DFT results

a Si vacancy with added 2 H near the interface of Si3N4 on Si(001) (3.8 Å into the Si from interface 1) was studied in r2SCAN (remark: one site in one model; the defect moves or rebonds away from this site; includes a wider rearrangement of the stack; the carrier is trapped on other atoms nearby; not checked against measurements), where its binding energy (positive if bound) relative to 2 separate atoms of interstitial H 8.5 Å into the Si (Fermi level at mid-gap of Si) equals 3.74 eV.